According to optB88-vdW, the (010) face of monoclinic Al<sub>4</sub>PAs<sub>2</sub>Sb (Cm) (10.2 Å thin film) has an electron affinity χ of 4.31 eV.

At the PBE level, the (11-20) face of hexagonal ZnTe (P6<sub>3</sub>mc) (6.5 Å thin film) shows an electron affinity χ of 3.43 eV. In experiments on ZnTe (F-43m), the electron affinity is 3.5 eV (approximate value).

At the PBEsol level, a nanosheet of Al<sub>3</sub>BP<sub>4</sub> shows an electron affinity χ of 3.94 eV.

According to PBE, the (010) surface of Ta2O5 (Pmmn) (19.7 Å film) has an electron affinity χ of 4.53 eV. As measured, Ta2O5 (phase not stated) has an electron affinity of 3.3 eV.

According to vdW-DF, a nanosheet of orthorhombic ordered GeS<sub>0.5</sub>Se<sub>0.5</sub> (Pmc2<sub>1</sub>) (4-layer stack) (remark: doubtful) has an electron affinity χ of 3.48 eV.

According to rev-vdW-DF2, a sheet of Pb2SnGeS4 (Pm) (1 layer) (remark: doubtful) has an electron affinity χ of 2.88 eV.

At the LDA level, the (11-20) face of trigonal ordered Cd<sub>0.5</sub>Zn<sub>0.5</sub>Se (P3m1) (4.2 Å thin film) shows an electron affinity χ of 3.59 eV.

According to HSE06@PBE, the (11-20) face of CuPt-ordered In<sub>0.5</sub>Ga<sub>0.5</sub>P (R3m) (4.0 Å thin film) has an electron affinity χ of 3.40 eV.

According to PBEsol+U, the (001) face of monoclinic WTiO<sub>4</sub> (P2<sub>1</sub>/c) (9.9 Å thin film) has an electron affinity χ of 4.67 eV.

At the PBE level, the (10-10) surface of 2H-LiNbS2 (P63/mmc) (14.4 Å film) shows an electron affinity χ of 4.50 eV.

According to LDA+U, a sheet of NiGa2S4 has an electron affinity χ of 4.08 eV.

At the HSE06@PBE level, the (11-20) face of rhombohedral InAlPAs (R3m) (8.2 Å thin film) shows an electron affinity χ of 3.68 eV.